First-principles data

With rev-vdW-DF2, we obtain for Pt in place of one Rh atom 1.2 Å below the Rh(110) surface a Δz of Pt from the topmost clean-surface atoms (positive outward) of -1.16 Å, a displacement Δr of Pt from its nominal lattice site of 0.04 Å, a d$_{min}$(Pt–Rh) of 2.64 Å, a QTAIM charge of Pt of -0.26 e and a maximum displacement of the host atoms of 0.04 Å.
With LDA, we obtain for wurtzite AlN with Zr on 6.25% of the cation sites and compensating vacancies on 2.08% of the cation sites ((0001) film at -3% biaxial strain, one quasi-random Al44Zr3N48 cell) (remark: not checked against measurements) a v$_{L}$ along c at constant D of 10.31 km s⁻¹.
Calculations on an H atom (neighbours Zn at 1.72 Å (which has 3 O), Zn at 1.72 Å (3 O), In at 2.34 Å (5 O); nearest O at 2.64 and 2.67 Å) at an O vacancy holding one H (charge +1; as H on metal; the missing O was bonded to 2 In and 2 Zn; nearest metals Zn at 1.8 Å, Zn at 1.9 Å, In at 2.2 Å, In at 2.6 Å and Ga at 3.4 Å) in amorphous mixed oxide of indium, gallium and zinc in the atomic proportions 2:1:2 with HSE06 on r²SCAN geometries (remark: such values missed their lab check, which had only other elements; a learned potential made the glass) yield a ²H quadrupolar coupling constant (C_Q) of -0.042 MHz and a quadrupolar asymmetry parameter η$_{Q}$ of 0.81.
With transition-state theory on r²SCAN+rVV10, we obtain for the reaction O-[C4H12NSi]* + Hf(MeCp)2Me2 → O-Hf(MeCp)2Me* + [C4H12NSi]Me (Hf(MeCp)2Me2 = dimethylbis(methylcyclopentadienyl)hafnium) at a full inhibitor layer of bis(dimethylamino)dimethylsilane (bound by SiMe2(NMe2)2 + H* → SiC4H12N* + C2H7N; 1.7 per nm²), less one molecule per cell, on a-HfO$_{2}$ with an OH site density of 6.7 sites/nm² (at a gas pressure of 10 Pa, in a 1.19 nm² simulation cell) (remark: not checked against measurements; an unconfirmed saddle; one patch of a glass that a learned potential made; other bonds change too; with estimated vibrations) a log₁₀ of the Arrhenius prefactor for the surface reaction starting from the adsorbed state, in s⁻¹, at 250 °C of 11.5 and a log10 of the surface reaction rate constant relative to the adsorbed state, k in s⁻¹, T = 250 °C of -16.3.
Calculations on the gas-phase dissociation Si(vinyl)F → SiF + C2H3 with r²SCAN-D4//ωB97X-D3(BJ) (remark: not checked against measurements) yield a bond strength (BDE, 0 K) of 3.44 eV.
With PBEsol, we obtain for an ordered alloy with Sc substituting for 1 of 6 Ga atoms in GaN (P6$_{3}$mc) (hexagonal wurtzite, P31m-symmetric Ga$_{5}$ScN$_{6}$ cell with no net charge, stretched along [0001], free of lateral and shear stress) (remark: not checked against measurements; earlier instabilities weren't tested) a tensile σ$_{ideal}$ (first true-stress peak) of 29.3 GPa, an ε$_{eng}$ at peak tensile stress of 14.3 % and a change in ideal tensile strength relative to the pure host of -12.6 %.
With HSE06-D3(BJ)//r²SCAN+rVV10 with a CCSD(T) cluster correction, we obtain for the etch step (*O)SiF3 + HBr(g) → *OH + SiBrF3(g) (HBr breaking the last Si-O back bond; once the site has reacted with 2 HF) on amorphous SiO2 with 4.1 OH per nm² (at the Si that starts bonded to F at 1.56, F at 1.57, F at 1.57 and O at 1.60 Å, whose 1.60 Å bond breaks, 1.45 nm² cell) (remark: not checked against measurements; a better way to the gas may need less; one patch of a glass that a learned potential made; one site of one small amorphous model; the surface is metastable, as it has a lower form) a desorption energy of the gas-phase product of 0.42 eV.
Calculations on Ba-doped antipolar orthorhombic Pbca Hf$_{0.5}$Zr$_{0.5}$O$_{2}$ with 6.25% Ba on the cation sites and 3.12% charge-compensating O vacancies on the O sites (relaxed lattice parameters and positions (zero stress), one Hf$_{15}$Zr$_{15}$Ba$_{2}$O$_{62}$ SQS, no configurational averaging) with HSE06 on r²SCAN+rVV10 geometries (remark: not checked against measurements) yield a total energy difference with respect to the polar Pca2_1 polymorph of -20.5 meV per formula unit.
With r2SCAN, we obtain for PdSnY (Pnma) (after r2SCAN structural relaxation, unit cell with b < a < c) a Fermi velocity averaged over the Fermi surface of 5.62 ×10⁵ m/s.
With r²SCAN+rVV10//rev-vdW-DF2, we obtain for Ru(tmm)(CO)3 adsorbed on Ru(0001) precovered with 3.1 tmm per nm² (1.59 nm² cell, tmm: trimethylenemethane) (remark: the same calculation in rev-vdW-DF2 missed its lab check on clean surfaces; an adsorbed state may be short-lived; it binds differently on the clean surface) an adsorption energy relative to that on the clean surface (positive = destabilized) of 3.42 eV.
With PBEsol on r²SCAN+rVV10 geometries, we obtain for rutile TiO2 with 2 Al for Ti and 1 O vacancy in 8 formula units (one quasi-random cell, stress-free, space group Cm, the ideal rutile cell's axes a ≤ b) (remark: not checked against measurements) a mean Z*$_{aa}$(O) of -2.62 e, an average Born effective charge of O along the b axis of -2.62 e and an average Born effective charge of O along the c axis of -2.93 e.
Calculations on an isolated K⁰–Pb⁰ atom pair (lowest-energy state found, with respect to the isolated atoms) with scalar-relativistic ωB97M-V (remark: not checked against measurements) yield a V(r = 0.3 Å) of 8956.6 eV, a V(r = 0.35 Å) of 6041.2 eV, a V(r = 0.4 Å) of 4185.2 eV, a V(r = 0.45 Å) of 2974.8 eV, a V(r = 0.5 Å) of 2176.0 eV and a V(r = 0.6 Å) of 1244.7 eV.
With r2SCAN, we obtain for the polar Pca2₁ phase of ZrO$_{2}$ with 3.12 cat.% Mg and compensating vacancies on 1.56% of O sites ((111) thin film under 0% epitaxial strain, equal biaxial, one Zr$_{31}$MgO$_{63}$ SQS supercell, single-domain, Cartesian 1 along the longest lattice vector of the polar cell, 3 along +P with fluorite as the zero of polarization) (remark: not checked against measurements) an elastic stiffness coefficient c11 (Voigt notation) of 331 GPa, an elastic stiffness coefficient c22 (Voigt notation) of 373 GPa, an elastic stiffness coefficient c33 (Voigt notation) of 376 GPa, an elastic stiffness coefficient c23 (Voigt notation) of 123 GPa, an elastic stiffness coefficient c13 (Voigt notation) of 97 GPa and an elastic stiffness coefficient c12 (Voigt notation) of 125 GPa.
Calculations on t-phase HfO$_{2}$ (P42/nmc) with 6.25% Sr (cation-site basis) and 3.12% compensating O vacancies (O-site basis) (polar-phase (001) in-plane lattice, ε$_{∥}$ = 0%, this phase in its lowest-energy epitaxial orientation, single quasirandom Hf$_{30}$Sr$_{2}$O$_{62}$ supercell) with LDA (remark: not checked against measurements; the tetragonal cell is distorted, and is tetragonal only on average) yield a tr(ε$_{∞}$)/3 of 5.04.
With LAK + Boltzmann transport with a constant mean free path, we obtain for vasilite (Pd$_{16}$S$_{7}$) (at the r2SCAN equilibrium geometry) (remark: the same calculation in r2SCAN missed its lab check) an ordinary low-field Hall coefficient R$_{H}$ at 295 K (negative for electrons) of 1.01 ×10⁻¹⁰ m³/C.
With LAK on r²SCAN geometries, we obtain for an O atom (bonded to 2 In and 2 Ga; 2.80 Å from the defect) at an O vacancy (charge 0; the missing O was bonded to 3 In and 1 Ga; nearest metals In at 1.9 Å, In at 2.0 Å, In at 2.5 Å, Ga at 2.5 Å and Ga at 2.9 Å) in amorphous-phase InGaZnO$_{4}$ (remark: such values missed their lab check; a learned potential made the glass; the sign means little, as η is near 1) a C_Q (e²qQ/h) of ¹⁷O of -2.15 MHz.